DFT results

HSE06 on r2SCAN geometries gives an O atom (bonded to 2 Ga and 1 Zn; to 1 In, 2 Ga and 1 Zn without the defect; 2.64 Å from the defect) at interstitial H (charge -1; as a hydroxyl; nearest metals Ga at 2.5 Å, Ga at 2.6 Å, Zn at 2.6 Å, In at 2.7 Å and Ga at 2.8 Å) in amorphous InGaZnO₄ generated with a cooling rate of 270 K/ps (remark: such values missed their lab check; a learned potential made the glass; it may ionize in a larger cell; metals trap two of the electrons, and in HSE06 such forms are almost never as stable as charge +1; includes a lasting rearrangement of the glass) a ¹⁷O quadrupolar coupling constant C_Q of 3.39 MHz.